Crystal & Case & Theory & Remark & Result \\
\hline
Cu₂O(100) surface bearing 5.6 bridging OH groups per nm², representing the native oxide of copper & Mo(C6H6)2 adsorbed, in-plane cell area 1.43 nm², pressure of the gas 10 Pa & transition-state theory on HSE06-D3(BJ)//r2SCAN+rVV10 & not checked against measurements; a structure isn't fully relaxed & log10 of the equilibrium site occupancy (fraction of sites) by the intact molecule at 250 °C, neglecting reactions -3.3 \\
amorphous Si₃N₄ at coverages of 4.3 NH₂/nm² and 4.3 NH/nm² after conversion of one N-H* site to N-WF₅* by WF₆ with release of HF & H2 adsorbed, in-plane cell area 1.16 nm², pressure of the gas 10 Pa & transition-state theory on r2SCAN+rVV10 & not checked against measurements; one patch of a glass that a learned potential made; the precursor's own reaction is doubtful; the slab has a lower form & log10 of the equilibrium site occupancy (fraction of sites) by the intact molecule at 250 °C, neglecting reactions -7.7 \\
bare Cu(111) & HfCl4 adsorbed on a full inhibitor layer of ethanethiol (bound by EtSH → C2H5S* + ½ H2; 6.1 per nm²), 1.48 nm² cell, gas at 10 Pa & transition-state theory on optB88-vdW//r2SCAN+rVV10 & not checked against measurements; with estimated vibrations & log10 of the equilibrium site occupancy (fraction of sites) by the intact molecule at 250 °C, neglecting reactions -9.5 \\
clean Ru(0001) & MoO2Cl2 adsorbed on a full inhibitor layer of acetic acid (bound by AcOH → C2H3O2* + ½ H2; 7.6 per nm²), less one molecule per cell,, in-plane cell area 1.57 nm², pressure of the gas 10 Pa & transition-state theory on optB88-vdW//r2SCAN+rVV10 & not checked against measurements; the adsorbed precursor is ionized, so this holds only at about one per cell; with estimated vibrations & log10 of the equilibrium site occupancy (fraction of sites) by the intact molecule at 400 °C, neglecting reactions -7.6 \\
amorphous SiO2 with 4.1 OH per nm² & tricarbonyl(trimethylenemethane)ruthenium adsorbed on a full inhibitor layer of pivalic acid (bound by tBuCOOH + OH* → C5H9O2* + H2O; 2.8 per nm²), 1.45 nm² cell, gas at 10 Pa & transition-state theory on r2SCAN+rVV10 & not checked against measurements; one patch of a glass that a learned potential made; the slab has a lower form; with estimated vibrations & log10 of the equilibrium site occupancy (fraction of sites) by the intact molecule at 250 °C, neglecting reactions -8.3 \\
amorphous Ta₂O₅ (4.7 OH/nm²) after the reaction Mo(CO)₆ → Mo(CO)₅* + CO & H2 adsorbed, in-plane cell area 1.27 nm², pressure of the gas 10 Pa & transition-state theory on HSE06-D3(BJ)//r2SCAN+rVV10 & not checked against measurements; one patch of a glass that a learned potential made; the slab has a lower form & log10 of the equilibrium site occupancy (fraction of sites) by the intact molecule at 250 °C, neglecting reactions -7.0 \\
amorphous Al2O3 with 7.2 OH per nm² & Mo(CO)6 adsorbed on a full inhibitor layer of (dimethylamino)dimethyl(octyl)silane (bound by SiMe2(nOct)(NMe2) + H* → SiC10H23* + C2H7N; 2.7 per nm²), 1.11 nm² cell, gas at 10 Pa & transition-state theory on rev-vdW-DF2//r2SCAN+rVV10 & not checked against measurements; one patch of a glass that a learned potential made; the slab has a lower form; with estimated vibrations & log10 of the equilibrium site occupancy (fraction of sites) by the intact molecule at 250 °C, neglecting reactions -6.5 \\
amorphous WO₃ with 4.1 × 10¹⁴ OH/cm² (model of W native oxide) & butanal adsorbed, in-plane cell area 1.46 nm², pressure of the gas 10 Pa & transition-state theory on HSE06-D3(BJ)//r2SCAN+rVV10 & not checked against measurements; one patch of a glass that a learned potential made & log10 of the equilibrium site occupancy (fraction of sites) by the intact molecule at 250 °C, neglecting reactions -4.5 \\
amorphous HfO₂ with 6.7 OH/nm² & acetylacetone (enol) adsorbed, in-plane cell area 1.19 nm², pressure of the gas 10 Pa & transition-state theory on ωB97M-V//r2SCAN+rVV10 & not checked against measurements; one patch of a glass that a learned potential made & log10 of the equilibrium site occupancy (fraction of sites) by the intact molecule at 250 °C, neglecting reactions -0.4 \\
clean W(110) & Si2Cl6 adsorbed on a full inhibitor layer of butanethiol (bound by BuSH → C4H9* + S* + ½ H2; 2.7 per nm²), less one molecule per cell,, in-plane cell area 1.48 nm², pressure of the gas 10 Pa & transition-state theory on r2SCAN+rVV10 & not checked against measurements; with estimated vibrations & log10 of the equilibrium site occupancy (fraction of sites) by the intact molecule at 400 °C, neglecting reactions -9.8 \\
amorphous InGaZnO4 with 6.9 OH per nm² & MoO2Cl2 adsorbed on a full inhibitor layer of butanethiol (bound by BuSH + OH* → C4H9S* + H2O; 5.2 per nm²), less one molecule per cell,, 1.16 nm² cell, gas at 10 Pa & transition-state theory on r2SCAN+rVV10 & not checked against measurements; one patch of a glass that a learned potential made; the slab has a lower form; with estimated vibrations & log10 of the equilibrium site occupancy (fraction of sites) by the intact molecule at 400 °C, neglecting reactions -8.6 \\
m-ZrO₂(1̄11) hydroxylated with 4.5 bridging OH nm⁻² & bis(ethylcyclopentadienyl)ruthenium adsorbed, in-plane cell area 1.33 nm², pressure of the gas 10 Pa & transition-state theory on HSE06-D3(BJ)//r2SCAN+rVV10 & not checked against measurements & log10 of the equilibrium site occupancy (fraction of sites) by the intact molecule at 250 °C, neglecting reactions -2.1 \\
pristine TiN(100) & bis(ethylcyclopentadienyl)ruthenium adsorbed on a full inhibitor layer of hexafluoroacetylacetone (enol) (bound by Hhfac → C5HO2F6* + ½ H2; 2.8 per nm²), less one molecule per cell,, in-plane cell area 1.78 nm², pressure of the gas 10 Pa & transition-state theory on rev-vdW-DF2//r2SCAN+rVV10 & not checked against measurements; its electronic state is in doubt; with estimated vibrations & log10 of the equilibrium site occupancy (fraction of sites) by the intact molecule at 250 °C, neglecting reactions -10.3 \\
amorphous TiO₂ with 4.1 OH/nm² & tetrakis(dimethylamido)hafnium adsorbed on a full inhibitor layer of acetic acid (bound by AcOH + OH* → C2H3O2* + H2O; 4.1 per nm²), less one molecule per cell,, in-plane cell area 1.46 nm², pressure of the gas 10 Pa & transition-state theory on rev-vdW-DF2//r2SCAN+rVV10 & not checked against measurements; one patch of a glass that a learned potential made; with estimated vibrations & log10 of the equilibrium site occupancy (fraction of sites) by the intact molecule at 250 °C, neglecting reactions -11.7 \\
bare Mo(110) & Mo(CO)6 adsorbed on a full inhibitor layer of benzenethiol (bound by PhSH → C6H5* + S* + ½ H2; 2.0 per nm²), 1.54 nm² cell, gas at 10 Pa & transition-state theory on r2SCAN+rVV10 & not checked against measurements; with estimated vibrations & log10 of the equilibrium site occupancy (fraction of sites) by the intact molecule at 250 °C, neglecting reactions -8.4 \\
Si(100)-(2×1), with one H on each dimer atom, carrying the product of MoO2Br2 → MoOBr2(H)* + O* (with what it took from the surface in brackets) & H2 adsorbed, in-plane cell area 1.18 nm², pressure of the gas 10 Pa & transition-state theory on optB88-vdW//r2SCAN+rVV10 & not checked against measurements & log10 of the equilibrium site occupancy (fraction of sites) by the intact molecule at 250 °C, neglecting reactions -7.0 \\